Relaxed structures from a DFT study of Be on Ga's site at the Ga core of the 30° Shockley partial in GaSb (F-43m)

They can include metastable forms and reference structures, such as a clean host or a free molecule. Learned potentials proposed many of the starting structures, and made any amorphous part.

The defect in the dipole's cell (BeGa287Sb288, charge -1), relaxed in r2SCAN:
576
Lattice="23.1983 -21.2788 1.0439 21.9976 21.2788 -0.9209 0 0 17.3492" pbc="T T T"
Sb 13.513 10.189 -0.387
Ga 31.075 11.063 -0.313
Sb 18.606 6.639 -0.197
Sb 26.132 6.619 -0.165
Ga 21.118 7.512 -0.163
Ga 28.628 7.497 -0.222
Sb 21.087 10.167 -0.176
Sb 28.593 10.151 -0.227
Ga 23.594 11.045 -0.171
Ga 16.04 11.061 -0.249
Sb 16.063 13.723 -0.218
Ga 26.092 14.586 -0.164
Sb 23.713 3.081 -0.078
Ga 18.675 3.985 -0.126
Ga 26.208 3.965 -0.104
Sb 23.592 13.702 -0.133
Ga 18.586 14.597 -0.144
Sb 26.118 17.243 -0.084
Sb 18.648 17.255 -0.054
Ga 21.171 18.152 -0.026
Sb 14.019 -0.48 0.15
Ga 23.835 0.427 0.054
Ga 16.463 0.452 0.058
Ga 14.038 -3.143 0.305
Ga 29.11 -3.109 0.314
Sb 31.696 -7.49 0.443
Ga 11.61 -6.828 0.501
Ga 34.202 -6.502 0.544
Sb 11.628 -4.214 0.509
Sb 9.079 -7.583 0.641
Sb 34.128 -3.824 0.576
Ga 6.607 -3.13 0.773
Ga 36.705 -3.052 0.934
Sb 6.649 -0.452 0.935
Ga 4.212 0.482 1.047
Sb 44.592 -0.459 1.182
Ga 42.114 0.442 1.248
Sb 4.566 3.123 1.305
Sb 36.924 -0.402 1.411
Ga 7.121 3.994 1.375
Sb 7.18 6.655 1.478
Ga 37.306 4.041 1.624
Sb 37.35 6.683 1.659
Ga 9.716 7.511 1.691
Sb 12.361 3.048 1.831
Sb 34.824 3.195 1.822
Ga 32.361 7.56 1.798
Sb 32.341 10.2 1.827
Ga 12.254 11.115 1.753
Ga 14.868 3.981 1.949
Sb 14.811 6.641 1.862
Sb 29.889 6.627 1.936
Sb 17.31 10.18 1.934
Sb 10.367 -0.673 2.005
Ga 29.956 3.969 2.002
Sb 22.376 6.623 2.015
Ga 17.33 7.521 1.956
Ga 24.879 7.501 2.005
Sb 24.843 10.155 1.994
Ga 27.342 11.033 1.951
Ga 19.826 11.055 1.989
Sb 19.837 13.713 2.028
Sb 27.332 13.686 1.985
Ga 22.348 14.595 2.047
Sb 32.541 -0.6 2.136
Sb 19.945 3.092 2.067
Sb 27.469 3.079 2.065
Ga 22.449 3.969 2.077
Sb 22.398 17.253 2.135
Ga 24.904 18.151 2.113
Sb 25.14 -0.458 2.21
Ga 20.1 0.442 2.242
Ga 27.637 0.423 2.167
Ga 22.762 -17.265 2.349
Sb 17.611 -0.448 2.288
Ga 12.736 0.441 2.262
Sb 20.26 -18.169 2.383
Sb 22.834 -14.609 2.43
Ga 25.344 -13.718 2.441
Ga 22.832 -6.641 2.439
Sb 22.777 -3.987 2.369
Ga 17.756 -3.102 2.395
Ga 25.284 -3.111 2.373
Ga 17.843 -13.713 2.495
Sb 17.852 -11.062 2.521
Sb 25.375 -11.06 2.472
Ga 20.35 -10.177 2.473
Ga 27.89 -10.168 2.518
Sb 20.33 -7.524 2.455
Sb 27.896 -7.509 2.491
Ga 15.314 -6.662 2.536
Sb 15.274 -4.007 2.482
Sb 30.509 -3.92 2.477
Be 32.846 -3.047 2.51
Ga 30.403 -6.573 2.573
Ga 10.337 -3.263 2.615
Ga 34.766 0.671 2.645
Sb 32.941 -11.089 2.684
Ga 12.849 -10.223 2.661
Sb 12.835 -7.58 2.694
Sb 35.465 -7.488 2.739
Ga 7.825 -6.715 2.828
Sb 7.841 -4.071 2.888
Ga 37.997 -6.643 2.981
Ga 8.11 0.456 2.994
Sb 38.044 -3.984 3.067
Ga 40.593 -3.13 3.167
Sb 3.048 -0.459 3.22
Ga 0.573 0.454 3.287
Sb 40.881 -0.475 3.401
Ga 38.409 0.383 3.505
Sb 8.432 3.072 3.529
Sb 38.535 3.078 3.735
Ga 36.109 7.554 3.846
Ga 10.999 3.891 3.923
Sb 10.995 6.581 3.892
Sb 13.515 10.188 3.949
Ga 33.623 4.159 3.979
Sb 33.59 6.769 3.977
Ga 13.515 7.51 4.005
Ga 31.094 11.051 4.021
Sb 31.215 3.063 4.146
Sb 18.599 6.632 4.141
Ga 28.639 7.511 4.11
Sb 28.599 10.163 4.109
Ga 16.038 11.069 4.09
Sb 16.053 13.734 4.12
Sb 16.152 3.093 4.161
Ga 18.669 3.976 4.215
Ga 26.211 3.964 4.226
Sb 26.144 6.62 4.17
Ga 21.112 7.509 4.175
Sb 21.087 10.166 4.16
Ga 23.595 11.048 4.166
Sb 23.603 13.706 4.202
Ga 18.577 14.598 4.2
Ga 26.107 14.593 4.172
Sb 26.155 17.253 4.249
Ga 31.303 0.371 4.263
Sb 23.718 3.084 4.255
Sb 18.631 17.256 4.293
Ga 21.15 18.15 4.318
Sb 21.398 -0.451 4.396
Sb 28.82 -0.466 4.388
Ga 16.295 0.448 4.427
Ga 23.887 0.432 4.37
Sb 23.997 -18.16 4.511
Ga 26.518 -17.258 4.526
Ga 21.515 -3.104 4.528
Sb 13.793 -0.474 4.544
Ga 19.015 -17.276 4.571
Sb 19.082 -14.617 4.644
Sb 26.596 -14.601 4.613
Ga 21.581 -13.724 4.607
Sb 21.6 -11.067 4.638
Ga 24.106 -10.18 4.636
Sb 24.093 -7.525 4.617
Ga 19.077 -6.644 4.626
Ga 26.605 -6.646 4.64
Sb 19.022 -3.991 4.561
Sb 26.57 -3.992 4.557
Sb 34.178 -3.828 4.635
Ga 14.011 -3.124 4.646
Ga 29.093 -3.117 4.559
Ga 29.119 -13.715 4.679
Sb 29.16 -11.052 4.7
Ga 16.604 -10.183 4.7
Sb 16.584 -7.533 4.69
Sb 14.119 -11.09 4.795
Ga 31.684 -10.158 4.823
Sb 31.706 -7.484 4.757
Ga 11.547 -6.653 4.848
Ga 34.216 -6.499 4.856
Sb 11.523 -3.981 4.862
Sb 9.072 -7.578 4.979
Ga 6.667 -3.143 5.104
Ga 36.737 -3.101 5.227
Sb 6.915 -0.476 5.211
Ga 34.887 0.693 5.161
Ga 4.415 0.454 5.337
Sb 44.506 -0.459 5.554
Ga 42.025 0.445 5.634
Sb 4.594 3.113 5.631
Sb 37.166 -0.48 5.685
Ga 7.136 3.986 5.692
Sb 7.191 6.651 5.801
Ga 37.339 4.056 5.917
Sb 37.363 6.694 5.992
Ga 9.723 7.51 6.021
Sb 34.872 3.192 6.071
Ga 12.253 11.12 6.085
Sb 12.322 3.029 6.188
Sb 14.799 6.623 6.205
Ga 32.355 7.567 6.18
Sb 32.34 10.205 6.185
Ga 14.848 3.957 6.294
Ga 29.948 3.965 6.293
Sb 22.379 6.624 6.349
Sb 29.884 6.625 6.271
Ga 17.321 7.511 6.294
Ga 24.882 7.499 6.337
Sb 17.307 10.171 6.267
Sb 24.842 10.153 6.33
Ga 19.825 11.048 6.325
Ga 27.341 11.029 6.29
Sb 27.326 13.68 6.33
Sb 32.74 -0.392 6.402
Sb 19.951 3.092 6.402
Sb 27.461 3.08 6.403
Ga 22.453 3.969 6.413
Sb 19.842 13.706 6.36
Ga 22.353 14.594 6.379
Ga 24.914 18.156 6.436
Ga 20.128 0.442 6.537
Ga 27.586 0.424 6.542
Sb 22.407 17.252 6.461
Sb 17.646 -0.453 6.559
Sb 25.103 -0.46 6.575
Sb 20.244 -18.168 6.725
Ga 22.751 -17.265 6.692
Sb 22.778 -3.988 6.709
Ga 17.759 -3.106 6.719
Ga 25.286 -3.112 6.705
Sb 22.826 -14.609 6.769
Ga 17.853 -13.707 6.827
Ga 25.336 -13.714 6.78
Sb 25.371 -11.057 6.808
Ga 20.353 -10.175 6.813
Sb 20.329 -7.522 6.799
Sb 27.893 -7.512 6.825
Ga 22.831 -6.642 6.779
Sb 15.278 -4.011 6.802
Sb 30.385 -3.951 6.796
Ga 32.916 -3.035 6.803
Ga 12.569 0.424 6.764
Sb 17.855 -11.057 6.861
Ga 27.889 -10.171 6.857
Ga 15.321 -6.665 6.861
Ga 30.415 -6.614 6.898
Sb 32.943 -11.089 7.017
Ga 12.849 -10.227 6.962
Sb 12.839 -7.585 6.959
Sb 35.463 -7.481 7.065
Ga 10.306 -3.258 7.141
Ga 7.819 -6.726 7.172
Ga 37.993 -6.641 7.331
Sb 7.817 -4.086 7.261
Sb 38.022 -3.978 7.417
Ga 40.568 -3.117 7.511
Sb 3.104 -0.452 7.48
Ga 7.937 0.482 7.5
Ga 0.627 0.455 7.563
Sb 10.29 -0.665 7.753
Sb 40.756 -0.453 7.795
Ga 38.264 0.476 7.933
Sb 8.393 3.094 7.885
Sb 38.506 3.137 8.084
Sb 10.984 6.588 8.234
Ga 36.108 7.561 8.181
Ga 10.977 3.902 8.272
Ga 33.643 4.001 8.294
Sb 33.625 6.66 8.304
Ga 13.508 7.513 8.341
Sb 13.513 10.191 8.282
Ga 28.63 7.494 8.449
Sb 28.594 10.148 8.447
Ga 16.041 11.06 8.425
Ga 31.076 11.062 8.361
Ga 31.413 0.465 8.547
Sb 16.172 3.091 8.497
Sb 31.178 3.11 8.48
Ga 18.676 3.985 8.549
Sb 18.607 6.639 8.477
Sb 26.133 6.618 8.509
Ga 21.119 7.512 8.512
Sb 21.086 10.167 8.499
Ga 23.594 11.045 8.504
Sb 16.065 13.723 8.452
Sb 23.592 13.702 8.542
Ga 18.588 14.598 8.53
Ga 26.092 14.586 8.511
Sb 23.714 3.081 8.595
Ga 26.209 3.964 8.566
Sb 26.117 17.243 8.591
Sb 18.647 17.256 8.613
Ga 21.171 18.152 8.646
Sb 21.344 -0.451 8.746
Sb 28.917 -0.451 8.688
Ga 23.836 0.427 8.725
Ga 16.464 0.452 8.733
Sb 24.008 -18.161 8.839
Sb 14.021 -0.48 8.825
Ga 19.012 -17.272 8.916
Ga 26.529 -17.261 8.851
Sb 26.6 -14.605 8.941
Ga 21.578 -13.723 8.947
Sb 19.009 -3.987 8.9
Sb 26.562 -3.985 8.899
Ga 21.505 -3.104 8.864
Ga 29.078 -3.102 8.931
Sb 19.077 -14.613 8.985
Ga 29.126 -13.73 9.009
Sb 21.603 -11.066 8.976
Sb 29.159 -11.063 9.036
Ga 16.593 -10.186 9.039
Ga 24.109 -10.179 8.975
Sb 16.568 -7.533 9.031
Sb 24.1 -7.523 8.954
Ga 19.063 -6.642 8.965
Ga 26.613 -6.642 8.978
Ga 14.039 -3.143 8.98
Sb 14.096 -11.067 9.133
Sb 31.693 -7.497 9.104
Sb 34.222 -3.874 9.097
Ga 31.683 -10.172 9.159
Ga 11.61 -6.828 9.176
Ga 34.214 -6.557 9.205
Sb 11.629 -4.214 9.184
Sb 9.079 -7.584 9.316
Ga 6.606 -3.131 9.448
Ga 36.767 -3.043 9.597
Sb 6.648 -0.452 9.609
Ga 4.211 0.481 9.722
Sb 44.592 -0.459 9.855
Ga 42.114 0.443 9.918
Sb 4.565 3.123 9.98
Ga 7.121 3.993 10.049
Sb 36.93 -0.396 10.081
Sb 7.179 6.654 10.153
Ga 37.314 4.05 10.297
Sb 37.353 6.69 10.333
Ga 9.716 7.508 10.366
Ga 12.256 11.106 10.428
Sb 12.361 3.049 10.506
Sb 34.83 3.213 10.5
Sb 14.81 6.643 10.537
Ga 32.362 7.559 10.473
Sb 32.342 10.199 10.501
Ga 14.867 3.983 10.623
Sb 29.889 6.627 10.611
Ga 17.33 7.521 10.63
Sb 17.309 10.18 10.608
Ga 27.344 11.031 10.625
Sb 10.368 -0.673 10.68
Sb 19.946 3.091 10.741
Sb 27.467 3.082 10.74
Ga 29.954 3.97 10.678
Sb 22.377 6.623 10.69
Ga 24.88 7.5 10.68
Sb 24.844 10.155 10.669
Ga 19.826 11.055 10.664
Sb 19.837 13.714 10.703
Sb 27.332 13.684 10.66
Ga 22.348 14.596 10.722
Sb 32.517 -0.44 10.808
Ga 27.632 0.427 10.844
Ga 22.45 3.968 10.752
Sb 22.394 17.254 10.81
Ga 24.902 18.151 10.788
Sb 25.137 -0.457 10.886
Ga 12.737 0.441 10.937
Ga 20.102 0.442 10.917
Ga 22.762 -17.267 11.023
Sb 22.776 -3.987 11.044
Ga 25.282 -3.109 11.049
Sb 17.613 -0.448 10.963
Sb 20.259 -18.169 11.056
Sb 22.832 -14.611 11.104
Ga 25.342 -13.723 11.115
Sb 25.369 -11.065 11.146
Ga 20.351 -10.177 11.147
Sb 20.331 -7.523 11.13
Ga 22.834 -6.641 11.114
Ga 17.759 -3.102 11.07
Ga 17.846 -13.711 11.169
Sb 17.853 -11.06 11.195
Ga 27.885 -10.183 11.193
Sb 27.88 -7.525 11.167
Ga 15.315 -6.662 11.211
Ga 30.398 -6.637 11.25
Sb 15.277 -4.007 11.157
Sb 30.356 -3.978 11.153
Ga 32.869 -3.057 11.206
Ga 12.85 -10.223 11.336
Ga 10.337 -3.263 11.29
Ga 34.807 0.699 11.344
Sb 32.941 -11.092 11.359
Sb 12.836 -7.58 11.369
Sb 35.474 -7.495 11.415
Ga 7.826 -6.715 11.502
Sb 7.841 -4.072 11.562
Ga 38.007 -6.651 11.656
Sb 38.058 -3.99 11.744
Ga 8.11 0.455 11.668
Ga 40.606 -3.13 11.841
Sb 3.046 -0.459 11.895
Ga 0.572 0.454 11.961
Sb 40.885 -0.474 12.075
Ga 38.416 0.388 12.179
Sb 8.432 3.071 12.204
Sb 38.536 3.082 12.409
Ga 36.111 7.555 12.522
Ga 10.999 3.89 12.597
Sb 10.995 6.58 12.568
Sb 13.513 10.191 12.63
Ga 33.626 4.163 12.662
Sb 33.59 6.772 12.655
Ga 13.514 7.511 12.681
Ga 31.094 11.051 12.696
Sb 16.152 3.093 12.835
Sb 31.21 3.081 12.833
Sb 18.599 6.632 12.816
Sb 26.144 6.619 12.846
Ga 21.113 7.509 12.85
Ga 28.64 7.508 12.788
Sb 21.087 10.166 12.834
Sb 28.6 10.161 12.784
Ga 23.595 11.048 12.841
Ga 16.037 11.067 12.766
Sb 16.054 13.732 12.8
Ga 26.107 14.592 12.846
Sb 23.718 3.084 12.931
Ga 18.669 3.975 12.89
Ga 26.212 3.963 12.906
Sb 23.602 13.706 12.877
Ga 18.579 14.598 12.876
Sb 26.154 17.253 12.923
Ga 31.285 0.396 12.999
Sb 18.627 17.256 12.976
Ga 21.148 18.15 12.995
Sb 21.399 -0.451 13.072
Sb 28.81 -0.461 13.071
Ga 16.296 0.448 13.101
Ga 23.888 0.432 13.05
Sb 23.996 -18.161 13.186
Ga 19.017 -17.275 13.246
Ga 26.517 -17.259 13.201
Sb 19.024 -3.991 13.237
Sb 26.552 -3.995 13.243
Ga 21.518 -3.104 13.206
Sb 13.794 -0.475 13.218
Sb 19.082 -14.616 13.319
Sb 26.594 -14.603 13.288
Ga 21.581 -13.724 13.282
Sb 21.599 -11.067 13.313
Ga 24.106 -10.182 13.312
Sb 24.091 -7.526 13.293
Ga 19.078 -6.644 13.301
Ga 26.604 -6.649 13.322
Ga 14.011 -3.124 13.32
Ga 29.063 -3.106 13.294
Ga 29.118 -13.719 13.355
Sb 29.157 -11.056 13.377
Ga 16.605 -10.183 13.375
Sb 16.584 -7.533 13.365
Sb 31.698 -7.495 13.448
Sb 14.12 -11.089 13.47
Ga 31.683 -10.17 13.501
Ga 11.547 -6.653 13.523
Ga 34.221 -6.557 13.547
Sb 11.524 -3.982 13.536
Sb 34.236 -3.874 13.461
Sb 9.073 -7.578 13.653
Ga 6.666 -3.143 13.778
Ga 36.807 -3.087 13.921
Sb 6.915 -0.476 13.885
Ga 34.888 0.688 13.859
Ga 4.414 0.454 14.012
Sb 44.506 -0.459 14.229
Ga 42.026 0.445 14.311
Sb 4.593 3.112 14.306
Sb 37.179 -0.466 14.366
Ga 7.136 3.986 14.368
Sb 7.191 6.65 14.478
Ga 37.341 4.054 14.595
Sb 37.363 6.693 14.668
Ga 9.723 7.509 14.697
Sb 34.872 3.192 14.751
Ga 12.251 11.12 14.77
Sb 12.322 3.03 14.863
Sb 14.798 6.624 14.88
Ga 32.354 7.57 14.858
Sb 17.307 10.171 14.943
Sb 32.339 10.207 14.861
Ga 14.848 3.957 14.968
Ga 29.947 3.967 14.987
Sb 22.379 6.624 15.024
Sb 29.884 6.626 14.953
Ga 17.321 7.51 14.968
Ga 24.882 7.5 15.012
Sb 24.842 10.153 15.004
Ga 19.825 11.048 15
Ga 27.341 11.029 14.965
Sb 19.842 13.706 15.036
Sb 27.326 13.68 15.004
Sb 32.745 -0.391 15.104
Sb 19.951 3.092 15.077
Sb 27.461 3.079 15.083
Ga 22.453 3.969 15.089
Ga 22.353 14.594 15.054
Sb 22.407 17.252 15.137
Ga 24.914 18.156 15.111
Sb 17.646 -0.453 15.233
Ga 20.128 0.442 15.213
Ga 27.589 0.423 15.239
Sb 25.105 -0.46 15.255
Sb 20.244 -18.167 15.401
Ga 22.751 -17.265 15.367
Sb 22.826 -14.608 15.444
Sb 22.778 -3.988 15.39
Ga 17.759 -3.107 15.393
Ga 25.285 -3.112 15.399
Ga 12.569 0.424 15.438
Ga 17.853 -13.707 15.502
Ga 25.336 -13.714 15.456
Sb 17.855 -11.057 15.536
Sb 25.371 -11.057 15.484
Ga 20.353 -10.175 15.488
Ga 27.888 -10.17 15.534
Sb 20.329 -7.522 15.474
Sb 27.893 -7.511 15.506
Ga 15.321 -6.665 15.536
Ga 22.831 -6.641 15.457
Sb 15.278 -4.011 15.476
Sb 30.389 -3.947 15.496
Ga 12.849 -10.227 15.638
Sb 12.839 -7.586 15.633
Ga 30.414 -6.611 15.592
Ga 32.923 -3.03 15.588
Sb 32.942 -11.09 15.698
Sb 35.459 -7.479 15.771
Ga 7.819 -6.726 15.846
Ga 10.306 -3.258 15.815
Sb 7.817 -4.086 15.935
Ga 37.993 -6.642 16.009
Sb 38.019 -3.981 16.127
Ga 40.565 -3.118 16.198
Sb 3.104 -0.452 16.155
Ga 0.627 0.455 16.239
Ga 7.938 0.481 16.174
Sb 10.29 -0.666 16.427
Sb 40.759 -0.454 16.473
Ga 38.269 0.474 16.626
Sb 8.393 3.094 16.56
Sb 38.507 3.135 16.762
Ga 10.977 3.902 16.947
Sb 10.984 6.588 16.91
Ga 36.108 7.56 16.857
Ga 33.639 4.003 16.975
Sb 33.625 6.661 16.979
Ga 13.509 7.512 17.017
Sb 16.171 3.09 17.171
Sb 31.182 3.094 17.164
Ga 31.447 0.447 17.294
Sb 21.343 -0.452 17.422
Sb 28.935 -0.457 17.371
Sb 24.008 -18.161 17.514
Ga 26.528 -17.261 17.526
Ga 21.502 -3.104 17.542
Ga 19.012 -17.271 17.592
Sb 26.6 -14.604 17.616
Ga 21.578 -13.723 17.623
Sb 24.102 -7.521 17.629
Ga 19.062 -6.643 17.64
Sb 19.006 -3.988 17.575
Sb 26.583 -3.98 17.583
Sb 19.077 -14.612 17.66
Ga 29.126 -13.727 17.685
Sb 21.604 -11.065 17.652
Sb 29.16 -11.061 17.712
Ga 16.593 -10.186 17.714
Ga 24.11 -10.176 17.651
Sb 16.567 -7.534 17.706
Ga 26.614 -6.635 17.66
Sb 14.096 -11.068 17.808
Ga 31.681 -10.163 17.836
